When initially clean Cu(111) after adsorption of 18.2 Cl atoms per nm² (lateral cell area of 0.66 nm²) is calculated with r2SCAN+rVV10 (remark: a rebuilt layer, which a real surface needn't reach; from a provisional projection; r2SCAN+rVV10's magnetism here may be an artefact), the initial (pre-modification) average ICOHP of the surviving Cu–Cu back bonds of a lifted surface Cu that gains 3 Cl from the added atoms is -0.92 eV and the ICOHP_avg of the unbroken back bonds to Cu following modification (raised surface Cu bearing 3 added Cl) is -0.46 eV.